Simulation summary

r2SCAN meta-GGA predicts that an In atom (neighbours O at 2.11, 2.16, 2.19 and 2.29 Å; H at 1.77 Å; nearest metal Zn at 3.12 Å; 1.77 Å from the defect) at interstitial H (charge -1; as H on metal; nearest metals In at 1.8 Å, In at 2.9 Å, Zn at 3.3 Å, In at 3.4 Å and Zn at 3.5 Å) in amorphous InGaZnO4 of low density (5.24 g/cm³) (remark: such values missed their lab check, which had only other elements; a learned potential made the glass; usually not the lowest form at this charge) has a ¹¹⁵In nuclear quadrupole coupling constant (C_Q) of -318 MHz and an EFG asymmetry parameter η of 0.77.